{"compound": "the gas-phase dissociation SbCl2(SMe)⁻ → SbCl2 + SMe⁻", "method": "ωB97M-V//ωB97X-D3(BJ)", "remark": "not checked against measurements", "reaction energy for dissociation at 0 K [eV]": 2.39}
{"compound": "reaction CF3CO⁺(g) → CF3C(g) + O⁺(g)", "system": "parent molecule: trifluoroacetyl radical", "method": "ωB97M-V//ωB97X-D3(BJ)", "remark": "not checked against measurements; unsure, as CCSD(T) disagrees", "reaction energy for dissociation at 0 K [eV]": 13.30}
{"compound": "gas-phase dissociation AsH2(NHMe)⁺ → AsH2⁺ + NHMe", "method": "ωB97M-V//ωB97X-D3(BJ)", "remark": "not checked against measurements", "reaction energy for dissociation at 0 K [eV]": 3.57}
{"compound": "WOCl4⁻ + H2O dissociation channel of gas-phase WOCl4(OH2)⁻", "method": "ωB97M-V//ωB97X-D3(BJ)", "remark": "not checked against measurements", "reaction energy for dissociation at 0 K [eV]": 0.45}